InGaZnO$_{4}$ in a low-density amorphous state at 4.75 g/cm³, O atom (bonded to 1 In, 1 Ga and 1 Zn; to 1 In and 2 Ga without the defect; 3.78 Å from the defect) at interstitial H (charge -1; as a hydroxyl; nearest metals Zn at 2.3 Å, Ga at 2.3 Å, In at 2.6 Å, In at 2.8 Å and In at 2.8 Å) by HSE06 on r2SCAN geometries (remark: such values missed their lab check; a learned potential made the glass; it may ionize in a larger cell; metals trap two of the electrons, and in HSE06 such forms are almost never as stable as charge +1; includes a lasting rearrangement of the glass) → NQCC C_Q for ¹⁷O 5.35 MHz